DFT results

## hydroxylated monoclinic HfO2(-111), with 2.3 terminal OH and 2.3 bridging OH per nm², reaction O-H* + O-SiH2(NEt2)* → (O)2SiH2* + HNEt2 (later ligand exchange; following O-H* + SiH2(NEt2)2 → O-SiH2(NEt2)* + HNEt2; the grafted Si is bonded to one O of the surface), 1.31 nm² cell
r2SCAN+rVV10 results
remark: other bonds change too; charges from the smooth valence density
q_Bader(reacting Hf) at the TS: 2.62 e
q_Bader(reacting H) at the TS: 0.58 e
q_Bader(reacting Si) at the TS: 2.96 e
q_Bader(reacting N) at the TS: -1.41 e